DFT results

Formula & Space group & Case & Method & Remark & Result & observed \\
\hline
Si2Cl6 adsorbed on Si-terminated TaSi2(10-12) precovered with 6.5 Br per nm² & - & 1.53 nm² cell & rev-vdW-DF2 & this method missed its lab check on clean surfaces & ΔE_ads (negative for stable adsorption) -0.45 eV; adsorption energy relative to that on the clean surface (positive = destabilized) 0.08 eV & - \\
a bilayer of ZrSSe (Se-Zr-S from the bottom) on SnSe2 in AbC AbC stacking & - & sites lettered from the bottom, anions in capitals, strained to a common lattice & r2SCAN+rVV10 & not checked against measurements & valence band edge relative to the vacuum level above the top surface (at 0.24 of the distance from Γ to M) -6.160 eV; layer-projected weight of the valence band maximum (VBM) on layer 1 from the bottom 99 %; layer-projected weight of the valence band maximum (VBM) on layer 2 from the bottom 1 %; M-valley conduction band edge Ec relative to the vacuum level on the upper side -5.190 eV; CBM weight on layer 1 from the bottom 43 %; CBM weight on layer 2 from the bottom 57 % & - \\
IrO₂(110) at zero adsorbate coverage & - & etch step CCl4(g) → CCl3 (on 1 Ir) + Cl (on 1 Ir), where the CCl3 is held only through its Cl, with no bond from its C to the surface (CCl4 breaking its C-Cl bond), simulation cell with a 1.20 nm² cross-section parallel to the surface & RPBE//r2SCAN+rVV10 & not checked against measurements & initial-state adsorption energy E_ads (negative values indicate binding) -0.18 eV & - \\
amorphous ternary oxide containing indium and zinc in a mole ratio of 1 to 5 & - & mean spectrum of 8 random O atoms, defect-free, melt-quenched sample 1, broadened by 1 eV, energy scale aligned to the experimental peak of ZnO & r2SCAN with half a core hole & not checked against measurements; a learned potential made the glass & O K-edge peak absorption cross section (single peak) 0.99 Mb & - \\
amorphous InGaZnO₄ cooled from the melt at 3 K/ps & - & O atom (bonded to 1 In, 1 Ga and 2 Zn; 3.78 Å from the defect) at an O vacancy (charge +2; the missing O was bonded to 1 In and 1 Ga; nearest metals In at 2.3 Å, Zn at 2.9 Å, Ga at 3.1 Å, In at 3.2 Å and In at 3.3 Å) & LAK on r2SCAN geometries & such values missed their lab check; a learned potential made the glass; includes a lasting rearrangement of the glass & ¹⁷O C_Q 1.75 MHz & - \\
alpha-Al₂O₃ & - & C_Al–C_O pair, charge 0, spin 1/2, about C1 symmetry, nucleus: O with 4 Al at 1.86 to 1.98 Å, 2.78 Å from the atom with the most spin & DFT-HSE06 & - & Np↑ − Np↓ in the atom's PAW sphere 0.028 electrons & - \\
InAs & F-43m, no. 216 & tensile axis ∥ [221], all other σij = 0 & DFT-r2SCAN & - & dilatation at 15% applied strain in tension 6.8 %; dilatation at 17.5% applied strain in tension 7.6 %; dilatation at 20% applied strain in tension 8.2 %; dilatation at 22.5% applied strain in tension 8.7 %; dilatation at 25% applied strain in tension 11.5 % & - \\
gaseous CrO2Cl & - & name: chlorodioxochromium & B2GP-PLYP-D3(BJ)//ωB97X-D3(BJ) & not checked against measurements; the double hybrid and the other functionals disagree; spin-contaminated; this method's vertical and adiabatic electronic energies are in an impossible order, so at least one is poor & adiabatic electron affinity (EA_a) 4.98 eV & - \\
SiC (polytype 4H, P63mc) with 7.6×10²⁰ cm⁻³ of S impurities at 1.56% occupancy of the Si sublattice & - & ordered neutral dopant array, h-type site with 4 carbon neighbours, undoped r2SCAN cell, mirror (m) site symmetry, no spin-orbit coupling & DFT-r2SCAN & not checked against measurements; another form is close in energy, and other methods may prefer it & dopant-induced shift of the lowest CBM sublevel -0.147 eV; spectral weight (split conduction band edge, lowest level) 15 %; ΔE of the second-lowest split CBM level (doped minus undoped) -0.029 eV; spectral weight of the second-lowest level formed by splitting of the conduction band edge Ec 30 %; ΔE on doping (3rd-lowest sublevel of the split CB edge) 0.012 eV; SW of the third-lowest conduction-band-edge sublevel 16 % & - \\
zinc-blende AlAs & F-43m & Ge migration by the vacancy mechanism, path: the lowest for long-range travel, on Al's site, paired with a vacancy of Al, charge -2 & DFT-r2SCAN & not checked against measurements & energy barrier to migration with the cell volume changed hydrostatically by -1.5% 2.102 eV; energy barrier to migration with the cell volume changed hydrostatically by +1.5% 2.093 eV; diffusion barrier with -2% equibiaxial strain applied in the (001) plane (most favourable orientation) 1.908 eV; diffusion barrier with +2% equibiaxial strain applied in the (001) plane (most favourable orientation) 1.960 eV; activation energy for migration in the most favorable orientation, uniaxially stressed along [110] to -1% strain 2.046 eV; activation energy for migration in the most favorable orientation, uniaxially stressed along [110] to +1% strain 2.062 eV & - \\
the aqueous cleavage of the Si-N bond of Si(NH2)2F-N(SiH3)2 (a cluster model of silicon nitride) by H2PO4⁻ & - & 3 further explicit waters, etchant at 1 mol/L, associative path & r2SCAN-D4/SMD//B3LYP-D4 & this method missed its lab check & G(INT3, adduct) − G(separated reactants) at 25 °C -65.8 kJ mol⁻¹; Gibbs free energy of the fourth intermediate (adduct) relative to the separated reactants at 25 °C -30.7 kJ mol⁻¹; ΔG(TS5, Si-N breaking) at 25 °C relative to separated reactants -23.4 kJ mol⁻¹; ΔG(separated reactants → product complex) at 25 °C -64.9 kJ mol⁻¹ & - \\
Ni & Fm-3m, no. 225 & (775) slab, vicinal to (111), no surface reconstruction & LDA on rescaled PBEsol geometries & not checked against measurements & WF 5.3 eV & Ni (Fm-3m): work function = 5.1 eV (approximate) \\
F-covered W(100) at a coverage of 10.0 F atoms/nm², starting from the clean surface & - & removal of one surface atom as WF6(g), simulation cell with a 0.80 nm² cross-section parallel to the surface & rev-vdW-DF2//r2SCAN+rVV10 & not checked against measurements; an upper bound; r2SCAN+rVV10's magnetism here may be an artefact & removal energy at the easiest site found, with any ligands taken from the surface 8.00 eV & - \\
one Ga atom on suspended single-layer 1H-WSe₂ with two adjacent Se2 double vacancies, each an empty column & - & at the highest point of the minimum-energy path through the sheet & r2SCAN+rVV10 & - & atom-to-midplane distance of the sheet 0.00 Å; atoms-in-molecules (AIM) charge on Ga -0.14 e; Hirshfeld moment on Ga 0.02 μ_B; total magnetisation 1 μ_B; minimum Ga–W distance 2.34 Å; deformation energy of the sheet 2.75 eV & - \\
(2×1)-reconstructed Si(100) surface with each dimer atom capped by one F & - & C atom (bonded to 3 H and N; C-N 1.45 Å; one of 6 alike) of intact adsorbed Sn(NMe2)4, θ = 0.85 nm⁻² & r2SCAN ΔSCF on r2SCAN+rVV10 geometries & its lab check passed, but had no case like this; at best metastable, as a reacted form is lower & C 1s BE (vs. E_vac of the adsorbate-free surface, one-point calibration to experiment) 291.89 eV & - \\
periclase (MgO) & - & Au_Mg, charge +1, spin 1, about Oh symmetry & DFT-HSE06 & - & total spin population on the Au atoms 0.92 electrons; total spin population on the Mg atoms 0.01 electrons; total spin population on the O atoms 1.07 electrons & - \\
CoSi₂ & Fm-3m, no. 225 & Co randomly substituted for Si, 12.1 per 100 lattice sites, i.e. 18% of the Si sublattice, ferromagnetic initialization, static lattice, directionally averaged, two-current model & PBEsol + Kubo-Greenwood & spin mixing could raise it & ρ0 175 μΩ·cm; concentration-normalised residual resistivity of the defects 14 μΩ cm per % of sites & - \\
amorphous In-Ga oxide (In:Ga = 1:1) & - & Ga atom (bonded to 4 O; 1.98 Å from the defect) at an O vacancy (charge +2; the missing O was bonded to 3 Ga; nearest metals Ga at 2.0 Å, Ga at 2.2 Å, Ga at 2.3 Å, Ga at 3.2 Å and In at 3.5 Å) & HSE06 on r2SCAN geometries & such values missed their lab check; a learned potential made the glass & quadrupole interaction constant C_Q of the ⁷¹Ga nucleus 30.3 MHz & - \\
diamond-cubic Ge & Fd-3m & interstitial Pt, neutral, 1e20 defects/cm³ & PBEsol (partly with r2SCAN force constants) + T-matrix and Boltzmann transport & the same calculation in r2SCAN missed its lab check; from a small supercell, whose images affect the defect strongly; the host's gap nearly or wholly closes in this functional; rough, as an atom is too loosely held to be harmonic; sensitive to a small gap between the defect's levels & phonon thermal conductivity at room temperature including only the defect's force-constant perturbation and not its mass 29.0 W/m·K & - \\
H/4H-SiC(0001) at a coverage of one H on every surface Si site & - & etch step (*C)2SiH2 + H(g) → (*C)SiH2• + *CH (H• breaking the Si-C back bond, from the C side; once the site has reacted with 1 H2), computational cell spanning 0.98 nm² in the surface plane & RPBE//r2SCAN+rVV10 & not checked against measurements; on the hexagonally stacked one of this polytype's two terraces; other bonds change too & reaction energy from separated reactants to product -0.41 eV & - \\
the reaction Hf(NH3)F2* → HfF2* + NH3* on Hf/N-terminated HfN(100) & - & - & optB88-vdW//rev-vdW-DF2 & the same calculation in rev-vdW-DF2 missed its lab check & activation barrier relative to the adsorbed reactant 0.91 eV & - \\
monoclinic Ga₂O₃ & - & F_O–Zn_Ga pair, lowest-energy configuration for each charge state & DFT-HSE06 & the supercell may bias an open shell's anisotropy; not checked against measurements & variation in defect formation energy with Fermi level at the top of the valence band, charge state +1, isotropic volume change of -1.5% 83 meV; variation in defect formation energy with Fermi level at the top of the valence band, charge state +1, isotropic volume change of +1.5% -84 meV; formation enthalpy change of the defect in charge state +1 with -2% equibiaxial strain in the (001) plane, Fermi energy at the valence-band edge 214 meV; formation enthalpy change of the defect in charge state +1 with +2% equibiaxial strain in the (001) plane, Fermi energy at the valence-band edge -171 meV; strain-induced shift in formation energy for charge state q = +1 with EF at the valence band maximum, uniaxial stress along [100], ε = -1% 42 meV; strain-induced shift in formation energy for charge state q = +1 with EF at the valence band maximum, uniaxial stress along [100], ε = +1% -43 meV & - \\
zinc-blende GaP & F-43m & Pt on Ga's site, charge -2, spin 1/2, about Cs symmetry, nucleus: Ga with 4 P at 2.32 to 2.38 Å, 3.72 Å from the atom with the most spin, mean of 3 alike & DFT-HSE06 & the isotropic part lacks core polarization & smallest-magnitude principal value of the ⁶⁹Ga hyperfine tensor 111 MHz; intermediate-magnitude principal value of the ⁶⁹Ga hyperfine tensor 113 MHz; principal value of A(⁶⁹Ga) with the greatest magnitude 128 MHz & - \\
an extra Ag atom in hydrogenated amorphous silicon carbonitride (SiCN:H) with 21% H & - & charge 0, mean over cells & r2SCAN+rVV10 on r2SCAN geometries & not checked against measurements; the glass is a bond-switching model; charge or spin leaves the guest in some cells; the guest binds to a flaw of the glass in some cells; a lower path may be missing & migration energy barrier to a distance of 10 Å, referenced to the lowest site 2.17 eV & - \\